We ran DFT (PBEsol) on LaPtGe2Sn in I4mm and found that its enthalpy of formation is -0.73 eV per atom.

When MgAg2SnTe4 in I-4 is calculated with r2SCAN meta-GGA, the enthalpy of formation is -0.39 eV per atom.

We ran optB86b-vdW on La$_2$TaNb$_3$Ru$_4$ in No. 21 (remark: doubtful: it includes the strain energy of another functional's geometry) and found that its enthalpy of formation is -0.18 eV per atom.

When NbWRuC in P-6m2 is calculated with OFR2, the enthalpy of formation is -0.18 eV per atom.

We ran HSE06 hybrid DFT on MgTi$_2$C in No. 160 and found that its enthalpy of formation is -0.57 eV per atom.

We ran DFT (PBEsol) on In$_4$P$_2$AsSb in No. 82 and found that its enthalpy of formation is -0.15 eV per atom.

When PdP2O6 in Pmna is calculated with MACE-MPA-0 (machine-learned potential), the enthalpy of formation is -1.89 eV per atom.

When Y$_2$VBiO$_8$ in No. 119 is calculated with r2SCAN meta-GGA, the enthalpy of formation is -2.64 eV per atom.

When Sr$_2$Ag$_6$AlGa$_3$ in No. 187 is calculated with SCAN+rVV10, the enthalpy of formation is -0.28 eV per atom.

When CaCu$_2$SeS in No. 12 is calculated with r2SCAN meta-GGA, the enthalpy of formation is -1.04 eV per atom.

We ran DFT (PBEsol) on La$_5$YAu$_4$Zn$_2$ in No. 107 and found that its enthalpy of formation is -0.60 eV per atom.

When SrRh$_2$Sb$_2$ in No. 154 is calculated with DFT (PBEsol), the enthalpy of formation is -0.58 eV per atom.

We ran r2SCAN+rVV10 on VZrSnSe$_6$ in No. 146 and found that its enthalpy of formation is -0.85 eV per atom.

When SrAuO$_2$ in No. 123 is calculated with DFT (PBEsol), the enthalpy of formation is -1.51 eV per atom.

When AuIn$_2$SbTe$_2$ in No. 119 is calculated with r2SCAN meta-GGA, the enthalpy of formation is -0.27 eV per atom.

When Pd2Ni4AgAuSn4 in Immm is calculated with AM05 (remark: doubtful: it includes the strain energy of another functional's geometry), the enthalpy of formation is -0.17 eV per atom.